Computed values

According to G0W0@ωB97X-D3(BJ)//ωB97X-D3(BJ), gaseous Zn(OH)(hfac) (name: (hexafluoroacetylacetonato)(hydroxo)zinc) (remark: not checked against measurements) has an electron binding energy of occupied level 8, numbered downward from the highest with degenerate levels taken together of 15.4 eV, an electron binding energy of occupied level 9, numbered downward from the highest with degenerate levels taken together of 15.7 eV, an electron binding energy of occupied level 10, numbered downward from the highest with degenerate levels taken together of 15.8 eV, an electron binding energy of occupied level 11, numbered downward from the highest with degenerate levels taken together of 16.4 eV, an electron binding energy of occupied level 12, numbered downward from the highest with degenerate levels taken together of 16.8 eV and an electron binding energy of occupied level 13, numbered downward from the highest with degenerate levels taken together of 17.0 eV. According to G0W0@ωB97X-D3(BJ)//ωB97X-D3(BJ), gaseous ZnMe(OMe) (name: methoxo(methyl)zinc) (remark: not checked against measurements) has an electron binding energy of occupied level 8, numbered downward from the highest with degenerate levels taken together of 15.0 eV, an electron binding energy of occupied level 9, numbered downward from the highest with degenerate levels taken together of 17.2 eV, an electron binding energy of occupied level 10, numbered downward from the highest with degenerate levels taken together of 17.2 eV, an electron binding energy of occupied level 11, numbered downward from the highest with degenerate levels taken together of 17.2 eV, an electron binding energy of occupied level 12, numbered downward from the highest with degenerate levels taken together of 21.6 eV and an electron binding energy of occupied level 13, numbered downward from the highest with degenerate levels taken together of 22.2 eV. At the G0W0@ωB97X-D3(BJ)//ωB97X-D3(BJ) level, gaseous Sb(vinyl)3 (name: trivinylantimony) (remark: not checked against measurements) shows an electron binding energy of occupied level 8, numbered downward from the highest with degenerate levels taken together of 15.1 eV, an electron binding energy of occupied level 9, numbered downward from the highest with degenerate levels taken together of 15.6 eV, an electron binding energy of occupied level 10, numbered downward from the highest with degenerate levels taken together of 17.0 eV, an electron binding energy of occupied level 11, numbered downward from the highest with degenerate levels taken together of 18.7 eV, an electron binding energy of occupied level 12, numbered downward from the highest with degenerate levels taken together of 19.6 eV and an electron binding energy of occupied level 13, numbered downward from the highest with degenerate levels taken together of 23.9 eV. At the G0W0@ωB97X-D3(BJ)//ωB97X-D3(BJ) level, gaseous InMe2Et (name: ethyldimethylindium) (remark: not checked against measurements) shows an electron binding energy of occupied level 8, numbered downward from the highest with degenerate levels taken together of 19.7 eV, an electron binding energy of occupied level 9, numbered downward from the highest with degenerate levels taken together of 21.4 eV, an electron binding energy of occupied level 10, numbered downward from the highest with degenerate levels taken together of 23.2 eV, an electron binding energy of occupied level 11, numbered downward from the highest with degenerate levels taken together of 23.7 eV, an electron binding energy of occupied level 12, numbered downward from the highest with degenerate levels taken together of 23.8 eV and an electron binding energy of occupied level 13, numbered downward from the highest with degenerate levels taken together of 24.0 eV. According to G0W0@ωB97X-D3(BJ)//ωB97X-D3(BJ), gaseous SnCl3Br (name: bromotrichlorotin) (remark: not checked against measurements) has an electron binding energy of occupied level 8, numbered downward from the highest with degenerate levels taken together of 25.4 eV and an electron binding energy of occupied level 9, numbered downward from the highest with degenerate levels taken together of 26.2 eV. According to G0W0@ωB97X-D3(BJ)//ωB97X-D3(BJ), gaseous TeCl(NEt2) (name: chloro(diethylamido)tellurium) (remark: not checked against measurements) has an electron binding energy of occupied level 8, numbered downward from the highest with degenerate levels taken together of 13.0 eV, an electron binding energy of occupied level 9, numbered downward from the highest with degenerate levels taken together of 13.4 eV, an electron binding energy of occupied level 10, numbered downward from the highest with degenerate levels taken together of 13.9 eV, an electron binding energy of occupied level 11, numbered downward from the highest with degenerate levels taken together of 14.6 eV, an electron binding energy of occupied level 12, numbered downward from the highest with degenerate levels taken together of 15.9 eV and an electron binding energy of occupied level 13, numbered downward from the highest with degenerate levels taken together of 16.3 eV. According to G0W0@ωB97X-D3(BJ)//ωB97X-D3(BJ), gaseous ZnCl(hfac) (name: chloro(hexafluoroacetylacetonato)zinc) (remark: not checked against measurements) has an electron binding energy of occupied level 8, numbered downward from the highest with degenerate levels taken together of 15.4 eV, an electron binding energy of occupied level 9, numbered downward from the highest with degenerate levels taken together of 15.5 eV, an electron binding energy of occupied level 10, numbered downward from the highest with degenerate levels taken together of 15.9 eV, an electron binding energy of occupied level 11, numbered downward from the highest with degenerate levels taken together of 15.9 eV, an electron binding energy of occupied level 12, numbered downward from the highest with degenerate levels taken together of 16.5 eV and an electron binding energy of occupied level 13, numbered downward from the highest with degenerate levels taken together of 16.6 eV. At the G0W0@ωB97X-D3(BJ)//ωB97X-D3(BJ) level, gaseous Mg(OH)(OEt) (name: ethoxo(hydroxo)magnesium) (remark: not checked against measurements) shows an electron binding energy of occupied level 8, numbered downward from the highest with degenerate levels taken together of 19.9 eV, an electron binding energy of occupied level 9, numbered downward from the highest with degenerate levels taken together of 23.5 eV and an electron binding energy of occupied level 10, numbered downward from the highest with degenerate levels taken together of 29.4 eV. At the G0W0@ωB97X-D3(BJ)//ωB97X-D3(BJ) level, gaseous Al(vinyl)Cl2 (name: dichloro(vinyl)aluminium) (remark: not checked against measurements) shows an electron binding energy of occupied level 8, numbered downward from the highest with degenerate levels taken together of 15.2 eV, an electron binding energy of occupied level 9, numbered downward from the highest with degenerate levels taken together of 16.4 eV, an electron binding energy of occupied level 10, numbered downward from the highest with degenerate levels taken together of 19.4 eV, an electron binding energy of occupied level 11, numbered downward from the highest with degenerate levels taken together of 24.6 eV and an electron binding energy of occupied level 12, numbered downward from the highest with degenerate levels taken together of 25.1 eV. At the G0W0@ωB97X-D3(BJ)//ωB97X-D3(BJ) level, gaseous IF5 (name: iodine pentafluoride) (remark: not checked against measurements) shows an electron binding energy of occupied level 8, numbered downward from the highest with degenerate levels taken together of 25.6 eV, an electron binding energy of occupied level 9, numbered downward from the highest with degenerate levels taken together of 37.7 eV and an electron binding energy of occupied level 10, numbered downward from the highest with degenerate levels taken together of 39.7 eV. According to G0W0@ωB97X-D3(BJ)//ωB97X-D3(BJ), gaseous GaCl2(Me-amd) (name: dichloro(N,N'-dimethylacetamidinato)gallium) (remark: not checked against measurements) has an electron binding energy of occupied level 8, numbered downward from the highest with degenerate levels taken together of 14.4 eV, an electron binding energy of occupied level 9, numbered downward from the highest with degenerate levels taken together of 14.4 eV, an electron binding energy of occupied level 10, numbered downward from the highest with degenerate levels taken together of 14.8 eV, an electron binding energy of occupied level 11, numbered downward from the highest with degenerate levels taken together of 15.1 eV, an electron binding energy of occupied level 12, numbered downward from the highest with degenerate levels taken together of 15.2 eV and an electron binding energy of occupied level 13, numbered downward from the highest with degenerate levels taken together of 15.4 eV.